Within HSE06-D3(BJ)//r2SCAN+rVV10 with a CCSD(T) cluster correction, the reaction B-O-H* + GaMe3 → B-O-GaMe2* + CH4 (next cycle's ligand exchange; following O-H* + BCl3 → O-BCl2* + HCl and then O-BCl2* + H2O → O-BCl(OH)* + HCl and then O-BCl(OH)* + H2O → O-B(OH)2* + HCl; the grafted B is bonded to one O of the surface) on (101) face of α-cristobalite (SiO2) bearing 4.9 single silanols (≡Si–OH) per square nanometre (1.63 nm² cell) (remark: not checked against measurements) is found to have an adsorption energy E_ads of the reactant (negative = exothermic) of -0.88 eV, an E(separated products) − E(separated reactants) of -1.21 eV, an energy change on going from infinitely separated reactants to surface-bound products, before any desorb of -1.40 eV and an energy change on desorption of the product molecule (adsorbed → gas) of 0.19 eV.
The reaction GaCl3(g) + H* → GaCl2* + HCl(g) (exchange with a surface group; the two bonds swap partners) at a surface Ge atom on hydrogen-terminated Ge(111) surface (1.25 nm² cell) was studied in HSE06-D3(BJ)//r2SCAN+rVV10 (remark: not checked against measurements), where its E_ads before reaction (negative = bound) equals -0.84 eV, its energy of reaction between isolated reactants and isolated products equals -0.17 eV, its reaction energy excluding product desorption (separated reactants to adsorbed products) equals -0.55 eV and its energy needed to release the adsorbed product into the gas phase equals 0.38 eV.
The ligand transfer F* + HfCl4 → Cl* + HfFCl3, which hands Cl to a top Zn atom (originally bonded to 4 F and 1 O) on F-terminated wurtzite ZnO(10-10) with 11.9 F/nm² (1.34 nm² cell) was studied in r2SCAN+rVV10 (remark: not checked against measurements; the surface is metastable, as it has a lower form), where its E_ads before reaction (negative = bound) equals -2.07 eV, its E_rxn, isolated reactants to isolated products equals -0.74 eV, its E(adsorbed products) − E(separated reactants) equals -2.34 eV and its energy of the desorbed gaseous product relative to its adsorbed state equals 1.60 eV.
The reaction Sb(CH3)3(g) → Sb(CH3)2* + CH3* (dissociative adsorption; Sb(CH3)2 goes to the P atom and CH3 to the In atom) at two top atoms that face each other across a trough (bare In and bare P) on clean InP(110) surface (1.47 nm² cell) was studied in rev-vdW-DF2//r2SCAN+rVV10 (remark: not checked against measurements), where its adsorption energy E_ads of the reactant (negative = exothermic) equals -0.98 eV and its ΔE from reactants at infinite separation to product equals -0.60 eV.
Within rev-vdW-DF2//r2SCAN+rVV10, the reaction B(C2H5)3(g) → B(C2H5)2* + C2H5* (dissociative adsorption; B(C2H5)2 goes to the N atom and C2H5 to the Al atom) at two bonded surface atoms (bare Al and bare N) on clean AlN(11-20) (1.07 nm² cell) (remark: not checked against measurements) is found to have an adsorption energy E_ads of the reactant (negative = exothermic) of -2.01 eV and a ΔE from reactants at infinite separation to product of -1.92 eV.
The ligand transfer F* + AlCl(CH3)2 → CH3* + AlFCl(CH3), which hands CH3 to the added Ga atom (originally bonded to 6 F) on GaF3(01-12) + 1 GaF3 unit (2.01 nm² cell) was studied in rev-vdW-DF2//r2SCAN+rVV10 (remark: not checked against measurements), where its E_ads before reaction (negative = bound) equals -2.02 eV, its E_rxn, isolated reactants to isolated products equals -1.57 eV, its E(adsorbed products) − E(separated reactants) equals -1.73 eV and its energy of the desorbed gaseous product relative to its adsorbed state equals 0.16 eV.
Within r2SCAN+rVV10, the etch step (*N)3Si(NH2) + HCl(g) → (*N)2SiCl(NH2) + *NH (HCl breaking the Si-N back bond) on amorphous Si3N4 with 4.3 NH2 and 4.3 NH per nm² (at a site where one Si atom starts bonded to N at 1.73, N at 1.73, N at 1.79, N at 1.79 Å, 1.16 nm² cell) (remark: not checked against measurements; a proton is already shared or passed in the adsorbed state; one patch of a glass that a learned potential made; one site of one small amorphous model; the surface is metastable, as it has a lower form) is found to have an E_ads before reaction (negative = bound) of -1.34 eV.
Within ωB97M-V//r2SCAN+rVV10, the ligand transfer F* + AlCl2(CH3) → Cl* + AlFCl(CH3), which hands Cl to a top Hf atom (originally bonded to 6 F) on HfF4(100) (1.52 nm² cell) (remark: not checked against measurements) is found to have an E_ads before reaction (negative = bound) of -1.88 eV, an E_rxn, isolated reactants to isolated products of -0.01 eV, an E(adsorbed products) − E(separated reactants) of -2.04 eV and an energy of the desorbed gaseous product relative to its adsorbed state of 2.03 eV.
Within r2SCAN+rVV10, the reaction O-H* + SiH2(NEt2)2 → O-SiH2(NEt2)* + HNEt2 (first ligand exchange) on hydroxylated monoclinic HfO2(001), with 7.6 bridging OH per nm² (1.06 nm² cell) (remark: not checked against measurements) is found to have an adsorption energy E_ads of the reactant (negative = exothermic) of -1.55 eV, an E(separated products) − E(separated reactants) of -0.93 eV, an energy of reaction ΔEr at the most favourable site studied (reactants and products both separated) of -1.27 eV, an energy change on going from infinitely separated reactants to surface-bound products, before any desorb of -1.52 eV and an energy change on desorption of the product molecule (adsorbed → gas) of 0.59 eV.
Within HSE06-D3(BJ)//r2SCAN+rVV10, the reaction Ga(C2H5)3(g) → Ga(C2H5)2* + C2H5* (dissociative adsorption; Ga(C2H5)2 goes to the As atom and C2H5 to the Ga atom) at two top atoms that face each other across a trough (bare Ga and bare As) on clean GaAs(110) surface (1.35 nm² cell) (remark: not checked against measurements) is found to have an E_ads before reaction (negative = bound) of -1.53 eV and an overall reaction energy, from the separated reactants to the product of -1.70 eV.
The etch step H2O2(g) → H2O (near the surface, with no covalent bond to it) + O (on the site's own Ge and its neighbour Si), with the surface's Ge-Si (the named bond) parted (the first reaction of H2O2 near the Ge-Si dimer bond of (*Si)2(*SiH)GeH) on (100)-(2×1) Si0.5Ge0.5 with one H on each dimer atom (near the site: one Si atom starts bonded to H at 1.49, Ge at 2.38, Ge at 2.39, Ge at 2.44 Å, 1.22 nm² cell) was studied in HSE06-D3(BJ)//r2SCAN+rVV10 with a ωB97M-V cluster correction (remark: not checked against measurements; one random arrangement of the alloy), where its E_ads before reaction (negative = bound) equals -0.24 eV and its reaction energy ΔEr from the isolated reactants to the product equals -4.80 eV.
The reaction Ge2H6(g) → Ge2H5* + H* (dissociative adsorption) at facing atoms of two dimer rows (bare Si and bare Si) on (2×1) Si(001) at zero adsorbate coverage (2.36 nm² cell) was studied in RPBE//r2SCAN+rVV10 (remark: not checked against measurements), where its adsorption energy E_ads of the reactant (negative = exothermic) equals 0.15 eV.
Within HSE06-D3(BJ)//r2SCAN+rVV10, the reaction O-H* + Mn(EtCp)2 → O-Mn(EtCp)* + EtCpH (first ligand exchange) on (0001)-oriented α-Al2O3 with a hydroxylated surface, 15.3 bridge-bonded OH per nm² (1.37 nm² cell) (remark: not checked against measurements; the gas's spin state is unsure) is found to have an E_ads before reaction (negative = bound) of -1.92 eV, an energy of reaction between isolated reactants and isolated products of -1.08 eV, an energy of reaction from isolated reactants to isolated products, at the best site identified of -1.18 eV and a reaction energy excluding product desorption (separated reactants to adsorbed products) of -1.97 eV.
The etch step *InF2 + HF(g) → *InF2-F + H (on 1 O), where F is shared with In and In (HF splitting its H-F bond; once the site has reacted with 2 HF) on bare (111)-oriented bixbyite In2O3 surface (1.78 nm² cell) was studied in HSE06-D3(BJ)//r2SCAN+rVV10 (remark: not checked against measurements), where its adsorption energy E_ads before reaction (negative = exothermic) equals -1.21 eV and its energy of the product state with respect to the non-interacting reactants equals 0.01 eV.
The ligand transfer F* + AlCl(CH3)2 → CH3* + AlFCl(CH3), which hands CH3 to a top Zn atom (originally bonded to 5 F; already with 1 CH3 in place of as many F) on (110)-oriented ZnF2 surface (1.65 nm² cell) was studied in RPBE//r2SCAN+rVV10 (remark: not checked against measurements), where its E_ads before reaction (negative = bound) equals -0.95 eV and its E(adsorbed products) − E(separated reactants) equals -0.30 eV.
Within HSE06-D3(BJ)//r2SCAN+rVV10, the reaction NH3(g) → NH2* + H* (dissociative adsorption; NH2 goes to the In atom and H to the N atom) at two bonded surface atoms (bare In and bare N) on clean GaN(10-10) surface (1.32 nm² cell) (remark: not checked against measurements) is found to have an E_ads before reaction (negative = bound) of -1.69 eV and an overall reaction energy, from the separated reactants to the product of -2.11 eV.
Within RPBE//r2SCAN+rVV10, the etch step *ZrBr + HBr(g) → *ZrBr-Br + H (on 1 O), where Br is shared with Zr (HBr splitting its H-Br bond; once the site has reacted with 1 HBr) on adsorbate-free m-ZrO2(-111) (1.33 nm² cell) (remark: not checked against measurements) is found to have an E_ads before reaction (negative = bound) of -0.18 eV.
Within rev-vdW-DF2//r2SCAN+rVV10, the reaction OH* + EtOH → OEt* + H2O (surface group's replacement) on amorphous InGaZnO4 with 6.9 OH per nm² (1.16 nm² cell) (remark: not checked against measurements; one patch of a glass that a learned potential made) is found to have an adsorption energy E_ads of the reactant (negative = exothermic) of -0.92 eV, an E(separated products) − E(separated reactants) of 0.00 eV, an energy of reaction ΔEr at the most favourable site studied (reactants and products both separated) of -0.12 eV, an energy change on going from infinitely separated reactants to surface-bound products, before any desorb of -0.66 eV and an energy change on desorption of the product molecule (adsorbed → gas) of 0.66 eV.
Within rev-vdW-DF2//r2SCAN+rVV10, the etch step CH3Cl(g) → CH3 (on 1 As) + Cl (on 1 In) (CH3Cl breaking its C-Cl bond) on bare InAs(110) (1.57 nm² cell) (remark: not checked against measurements) is found to have an adsorption energy E_ads before reaction (negative = exothermic) of -0.47 eV and an energy of the product state with respect to the non-interacting reactants of -1.31 eV.
The etch step HCl(g) → Cl (on 3 Pd) + H (on 3 Pd) (HCl breaking its H-Cl bond) on bare Pd(111) (1.05 nm² cell) was studied in rev-vdW-DF2//r2SCAN+rVV10 (remark: not checked against measurements; its electronic state is in doubt), where its E_ads before reaction (negative = bound) equals -0.37 eV and its reaction energy ΔEr from the isolated reactants to the product equals -1.33 eV.
The reaction N-H* + WF6 → N-WF5* + HF (first ligand exchange) on (NH2 + H)/GaN(10-10) at a coverage of one NH2 on each surface Ga and one H on each surface N (0.99 nm² cell) was studied in RPBE//r2SCAN+rVV10 (remark: not checked against measurements; includes a rearrangement of the surface; other bonds change too), where its adsorption energy E_ads of the reactant (negative = exothermic) equals -0.06 eV.
Within rev-vdW-DF2//r2SCAN+rVV10, the reaction O-H* + Ta(NtBu)(NEt2)3 → O-Ta(NtBu)(NEt2)2* + HNEt2 (first ligand exchange) on amorphous Ta2O5 surface bearing 4.7 OH groups per nm² (1.27 nm² cell) (remark: not checked against measurements; one patch of a glass that a learned potential made) is found to have an E_ads before reaction (negative = bound) of -1.43 eV, an energy of reaction between isolated reactants and isolated products of -1.71 eV, an energy of reaction from isolated reactants to isolated products, at the best site identified of -1.83 eV, a reaction energy excluding product desorption (separated reactants to adsorbed products) of -2.35 eV and an energy needed to release the adsorbed product into the gas phase of 0.64 eV.
Within rev-vdW-DF2//r2SCAN+rVV10, the reaction AlMe2(OiPr) → AlMe(OiPr)* + Me* (dissociative adsorption) on bare Ta(110) (1.23 nm² cell) (remark: not checked against measurements) is found to have an E_ads before reaction (negative = bound) of -2.52 eV, an overall reaction energy, from the separated reactants to the product of -3.11 eV and an energy of the product at the best site found, relative to the separated reactants of -3.18 eV.
The etch step *YCl + HCl(g) → *YCl-Cl + H (on 1 O) (HCl splitting its H-Cl bond; once the site has reacted with 1 HCl) on bare bixbyite Y2O3(111) (1.94 nm² cell) was studied in rev-vdW-DF2//r2SCAN+rVV10 (remark: not checked against measurements), where its adsorption energy E_ads before reaction (negative = exothermic) equals -0.33 eV and its energy of the product state with respect to the non-interacting reactants equals -1.45 eV.
Within RPBE//r2SCAN+rVV10, the ligand transfer Cl* + Zn(CH3)2 → CH3* + ZnCl(CH3), which hands CH3 to a top Mg atom (originally bonded to 5 Cl) on MgCl2(10-14) (1.56 nm² cell) (remark: not checked against measurements) is found to have an E_ads before reaction (negative = bound) of 0.36 eV and an E_rxn, isolated reactants to isolated products of 1.05 eV.
The reaction NH3(g) + CH3* → NH2* + CH4(g) (exchange with a surface group; the molecule's H atom bonds to the surface group's C atom, and the rest of the molecule stays on the surface) at a surface In atom on otherwise clean InN(10-10) surface (a neighbouring N bears H, 1.61 nm² cell) was studied in HSE06-D3(BJ)//r2SCAN+rVV10 (remark: not checked against measurements), where its E_ads before reaction (negative = bound) equals -1.52 eV, its energy of reaction between isolated reactants and isolated products equals -0.53 eV and its reaction energy excluding product desorption (separated reactants to adsorbed products) equals -0.60 eV.
The etch step COF2(g) → COF (on 1 Ga and 1 O) + F (on 2 Ga), with the surface's Ga-O parted (COF2 breaking its C-F bond) on bare β-Ga2O3(010) slab (1.37 nm² cell) was studied in rev-vdW-DF2//r2SCAN+rVV10 (remark: not checked against measurements; the surface is metastable, as it has a lower form), where its adsorption energy E_ads before reaction (negative = exothermic) equals -0.65 eV and its energy of the product state with respect to the non-interacting reactants equals -3.16 eV.
Within RPBE//r2SCAN+rVV10, the reaction WF6 → WF5* + F* (dissociative adsorption) on uncovered Pt(111) surface (1.07 nm² cell) (remark: not checked against measurements; its electronic state is in doubt) is found to have an E_ads before reaction (negative = bound) of 0.30 eV, an overall reaction energy, from the separated reactants to the product of 1.86 eV and an energy of the product at the best site found, relative to the separated reactants of 1.73 eV.
The reaction H2(g) + Cl* → H* + HCl(g) (exchange with a surface group; the molecule's H atom bonds to the surface group's Cl atom, and the rest of the molecule stays on the surface) at a surface Al atom on otherwise clean AlSb(110) surface (a neighbouring Sb bears H, 1.61 nm² cell) was studied in RPBE//r2SCAN+rVV10 (remark: not checked against measurements; that state lies past the path's highest saddle), where its E_ads before reaction (negative = bound) equals 0.04 eV.
The etch step (*C)3Si• + C2F6(g) → (*C)3SiF + CF3(CF2)(g) (the dangling bond taking F from C2F6) on hydrogen-terminated 4H-SiC(0001) with one Si-H bond per top-layer Si atom (0.98 nm² cell) was studied in RPBE//r2SCAN+rVV10 (remark: not checked against measurements; on the hexagonally stacked one of this polytype's two terraces), where its adsorption energy E_ads before reaction (negative = exothermic) equals 0.07 eV, its E(separated products) − E(separated reactants) equals -1.15 eV, its final-state energy relative to the separated reactants (products still adsorbed) equals -1.07 eV and its energy required to desorb the volatile reaction product equals -0.08 eV.
The reaction (O)2Ti(OiPr)2* + H2O → (O)2Ti(OH)(OiPr)* + iPrOH (co-reactant's ligand exchange; following O-H* + Ti(OiPr)4 → O-Ti(OiPr)3* + iPrOH and then O-H* + O-Ti(OiPr)3* → (O)2Ti(OiPr)2* + iPrOH; the grafted Ti is bonded to two O of the surface) on anatase TiO2(001) surface hydroxylated with 4.7 singly coordinated (terminal) OH per nm² (1.28 nm² cell) was studied in HSE06-D3(BJ)//r2SCAN+rVV10 (remark: not checked against measurements), where its E_ads before reaction (negative = bound) equals -0.57 eV, its energy of reaction between isolated reactants and isolated products equals 0.33 eV, its reaction energy excluding product desorption (separated reactants to adsorbed products) equals -0.37 eV and its energy needed to release the adsorbed product into the gas phase equals 0.70 eV.
Within r2SCAN+rVV10, the reaction O-H* + SiH3(NiPr2) → O-SiH3* + HNiPr2 (first ligand exchange) on TiN(111), with a full layer of O in the places of the next N, and H on one O in three (0.93 nm² cell) (remark: not checked against measurements) is found to have an E_ads before reaction (negative = bound) of -0.97 eV, an energy of reaction between isolated reactants and isolated products of -0.68 eV, an energy of reaction from isolated reactants to isolated products, at the best site identified of -0.77 eV, a reaction energy excluding product desorption (separated reactants to adsorbed products) of -1.26 eV and an energy needed to release the adsorbed product into the gas phase of 0.58 eV.